First-principles data

amorphous SiO2 surface with an F coverage of 4.1 nm⁻², etch step (*O)2SiF2 + CF3(g) → (*O)SiF2• + *OCF3 (CF3• breaking the Si-O back bond, from the O side; once the site has reacted with 1 HF), initial first coordination shell of one Si: F at 1.56, 1.57 Å and O at 1.60, 1.60 Å, in-plane cell area 1.45 nm² by r²SCAN+rVV10 (remark: one patch of a glass that a learned potential made; one site of one small amorphous model; the surface is metastable, as it has a lower form) => oxygen-carbon distance in the transition-state geometry, for the bond that forms 1.68 Å, interatomic Si-O distance in the activated complex (bond cleaved by the reaction) 1.99 Å, lower bound on the imaginary frequency of the transition state 549 cm⁻¹